Cs5Au6 in Cmmm, (010) surface plane
functional: r2SCAN meta-GGA
adsorption energy of whole H2 in r2SCAN: -0.06 eV

FeNi8 in I4/mmm, (301) surface plane
functional: r2SCAN meta-GGA
adsorption energy of whole H2 in r2SCAN: -0.32 eV

HfGaGe in Cmcm, (131) surface plane
functional: r2SCAN meta-GGA
adsorption energy of whole H2 in r2SCAN: -0.46 eV

monoclinic Cr3S4, (20-1) surface plane
functional: r2SCAN meta-GGA
adsorption energy of whole H2 in r2SCAN: -0.15 eV

tetragonal Na2ZnSnS4, (100) surface plane
functional: r2SCAN meta-GGA
adsorption energy of whole H2 in r2SCAN: -0.09 eV

LaMg6Ga2 in P4/mmm, (112) surface plane
functional: r2SCAN meta-GGA
adsorption energy of whole H2 in r2SCAN: -0.14 eV

Y3GaN in Pm-3m, (100) surface plane
functional: r2SCAN meta-GGA
adsorption energy of whole H2 in r2SCAN: -0.29 eV

Ti4Fe2As3 in Amm2, (131) surface plane
functional: r2SCAN meta-GGA
adsorption energy of whole H2 in r2SCAN: -0.40 eV

ZnInAsSe in R3m, (11-20) surface plane
functional: r2SCAN meta-GGA
adsorption energy of whole H2 in r2SCAN: -0.05 eV

ordered Mg0.5Cd0.25Zn0.25S in I-42m, (102) surface plane
functional: r2SCAN meta-GGA
adsorption energy of whole H2 in r2SCAN: -0.15 eV

Y3BCl3 in I4132, (110) surface plane
functional: r2SCAN meta-GGA
adsorption energy of whole H2 in r2SCAN: -0.23 eV

D022 TaAl3 in I4/mmm, (112) surface plane
functional: r2SCAN meta-GGA
adsorption energy of whole H2 in r2SCAN: -0.90 eV

ScSbTe3 in R3m, (11-20) surface plane
functional: r2SCAN meta-GGA
adsorption energy of whole H2 in r2SCAN: -0.22 eV

TaNb2W2 in I4/mmm, (110) surface plane
functional: r2SCAN meta-GGA
adsorption energy of whole H2 in r2SCAN: -0.22 eV

Na3AsSe3 in P213, (100) surface plane
functional: r2SCAN meta-GGA
adsorption energy of whole H2 in r2SCAN: -0.07 eV

ThMn2Si2 in I4/mmm, (001) surface plane
functional: r2SCAN meta-GGA
adsorption energy of whole H2 in r2SCAN: -0.09 eV

La3O3Se in C2/m, (100) surface plane
functional: r2SCAN meta-GGA
adsorption energy of whole H2 in r2SCAN: -0.11 eV

LiNi4O5 in C2/m, (31-2) surface plane
functional: r2SCAN meta-GGA
adsorption energy of whole H2 in r2SCAN: -0.13 eV

Ti5CO2N2 in R-3m, (10-110) surface plane
functional: r2SCAN meta-GGA
adsorption energy of whole H2 in r2SCAN: -0.20 eV

LaInO in P4/nmm, (102) surface plane
functional: r2SCAN meta-GGA
adsorption energy of whole H2 in r2SCAN: -0.08 eV

FeAl2O4 spinel, (100) surface plane
functional: r2SCAN meta-GGA
adsorption energy of whole H2 in r2SCAN: -0.08 eV

Li2Gd2Sb2Se9 in Pbam, (110) surface
functional: r2SCAN meta-GGA
adsorption energy of whole H2 in r2SCAN: -0.17 eV

LiCuIn4 in I4/mcm, (110) surface
functional: r2SCAN meta-GGA
adsorption energy of whole H2 in r2SCAN: -0.07 eV

Pd2CuH2 in I4/mmm, (103) surface plane
functional: r2SCAN meta-GGA
adsorption energy of whole H2 in r2SCAN: -0.32 eV